Calculated properties

F6NOSb (P2_1)
functional: BSE on r2SCAN
O K-edge XLD: 9.51 Mb
BSE core-exciton binding energy of the first O K-edge peak: 7.8 eV